First-principles data

r2SCAN+rVV10 predicts that Tl₃U₃NpS₈ (R3̄m, rhombohedral) has a plasma frequency of 1.39 eV, a root-mean-square Fermi velocity of 3.05 ×10⁵ m/s, a ρλ of 78.4 ×10⁻¹⁶ Ω m², a lowest free-carrier plasma energy of 0.22 eV, an ω_p,max of 1.69 eV and a resistivity–mean free path product along the best axis of 52.8 ×10⁻¹⁶ Ω m².

r2SCAN predicts that Fe₅As (C2/m, monoclinic) has a plasma frequency of 4.54 eV, a root-mean-square Fermi velocity of 4.14 ×10⁵ m/s, a ρλ of 12.6 ×10⁻¹⁶ Ω m², a lowest free-carrier plasma energy of 4.05 eV, an ω_p,max of 4.80 eV and a resistivity–mean free path product along the best axis of 11.1 ×10⁻¹⁶ Ω m².